Calculated properties

ZrSi2 (space group Cmcm), He migration by the interstitial mechanism, at the highest saddle for diffusion in three dimensions, He next to 1 Zr and 2 Si
functional: r2SCAN
ħω of He (softer of two modes perpendicular to the path, fixed host): 87 meV
upper local-mode energy ħω_⊥ of helium transverse to the path (frozen host): 114 meV

Al (space group Fm-3m), interstitial He, most stable site, He next to 6 Al
functional: r2SCAN
lowest of the three local vibrational mode energies of He (host atoms fixed): 55 meV
intermediate ħω of the three localized He modes in a rigid host lattice: 55 meV
vibrational quantum hν of He in a rigid host (stiffest of three modes): 55 meV

WC (tungsten monocarbide) (space group P-6m2), V_W–He complex, He coordinated by 6 C and 8 W
functional: r2SCAN
lowest of the three local vibrational mode energies of He (host atoms fixed): 68 meV
intermediate ħω of the three localized He modes in a rigid host lattice: 68 meV
vibrational quantum hν of He in a rigid host (stiffest of three modes): 85 meV

Pd2Si (dipalladium silicide) (space group P-62m), He(i) diffusion, rate-limiting transition state for 3D diffusion, He with 4 Pd and 1 Si neighbors
functional: r2SCAN
ħω of He (softer of two modes perpendicular to the path, fixed host): 67 meV
upper local-mode energy ħω_⊥ of helium transverse to the path (frozen host): 81 meV